Simulation summary

Compound	System	Functional	Remark	⁷³Ge Fermi contact hyperfine interaction [MHz]	Anisotropic ⁷³Ge hyperfine coupling constant b (A∥ = a + 2b) [MHz]
zinc-blende Si0.5Ge0.5	interstitial Ge, an ordered alloy, charge +1, spin 1/2, about Cs symmetry, nucleus: Ge with 3 Si at 2.39 to 2.42 Å and 1 Ge at 2.48 Å, 3.19 Å from the atom with the most spin	r²SCAN on HSE06 geometries	this charge is never the stable one; the isotropic part lacks core polarization	-18.8	-1.19